r2SCAN meta-GGA gives K3Bi (space group Fm-3m) (at 2 GPa) a mean electron effective mass of 0.13 electron masses.

DFT-LDA predicts that LiI (space group Fm-3m) (at 3 GPa) has a theoretical smallest direct gap of 4.532 eV. As measured, LiI (Fm-3m) at ambient pressure has a band gap of 6.0 eV.

optB88-vdW predicts that GeSi4C (space group P3m1) has a density of states within about 0.2 eV of the Fermi level of 0.084 states/eV per atom.

DFT (PBE) gives MnFePt6 (space group P4/mmm) (+2% biaxial strain in the (001) plane) a density of states within about 0.2 eV of the Fermi level of 0.840 states/eV per atom, a spin polarisation near the Fermi level of 2.34 %, a largest spin moment on one atom of 3.849 μB, an energy relative to the unstrained cell of 9.421 meV/atom and a mean in-plane stress, positive in tension of 4.798 GPa.

DFT (PBEsol) predicts that Ba2Mn2Sb2O (space group P6_3/mmc) (on the lattice of Ba2Mn2Bi2O) has a net magnetic moment of 1.39 μB per atom.

rev-vdW-DF2 gives GeBi2Sb2Te7 (space group P3m1) a theoretical smallest direct gap of 0.247 eV.

vdW-DF2 predicts that PtCo3SiGe3 (space group Pm) has a formation energy of -0.05 eV per atom.

GW (G₀W₀@LDA) gives rocksalt PbSe (space group Fm-3m) (+1% biaxial strain in the (001) plane) a theoretical smallest direct gap of 0.511 eV. As measured, unstrained PbSe (rocksalt, Fm-3m) has a smallest direct gap of 0.29 eV (300 K, direct).

r²SCAN+rVV10 gives HfAlB4 (space group Pmmm) a density of states within about 0.2 eV of the Fermi level of 0.133 states/eV per atom.

SevenNet-l3i5 (machine-learned potential) predicts that YAlS3 (space group R-3c) (remark: without LO-TO splitting) has a highest zone-center phonon frequency of 379 cm⁻¹.

PW91 predicts that InCu3O2 (space group R-3m) has a volume of 16.5 Å³ per atom.

HSE06@PBE gives a 2D sheet of In6Se5S (remark: doubtful) an electron affinity of 4.27 eV.